Q: What does TASK give for V_O defect in the interface region of HfSiO4 on Si(001) (5.6 Å into the amorphous HfSiO4 from interface 1, the upper (001) face of Si against HfSiO4, at a site bonded to 1 Hf + 1 Si) (remark: one site in one model; shallow levels aren't counted)?
A: The q for all E_F within the Si band gap is 0.00 e.

Task: estimate the hybrid DFT (HSE06) result for a vacant Si site near the SiO2/Si(001) interface (structural model 3) (0.5 Å into the Si from interface 1, at a site bonded to 4 Si) (remark: one site in one model; shallow levels aren't counted; includes a wider rearrangement of the stack).
Answer: q for all E_F within the Si band gap 0.00 e